First-principles data

According to hybrid DFT (HSE06), a vacancy of Hf in HfZrO4 (Pc) (polar orthorhombic phase, Hf and Zr in alternate (001) planes, charge -1, spin 1/2, about C1 symmetry, nucleus: Zr with 7 O at 2.04 to 2.29 Å, 5.12 Å from the atom with the most spin) (remark: the state is in doubt; the sign means little, as η is near 1) has a ⁹¹Zr quadrupole coupling constant CQ of 27.4 MHz and a η of 0.98.

At the PBEsol on HSE06 geometries level, Cu on Zr's site in monoclinic ZrO2 (P21/c) (charge -2, spin 1/2, about C1 symmetry, nucleus: Zr with 7 O at 2.01 to 2.31 Å, 3.6 Å from the atom with the most spin) (remark: not checked against measurements) shows a ⁹¹Zr quadrupole coupling constant CQ of -30.0 MHz.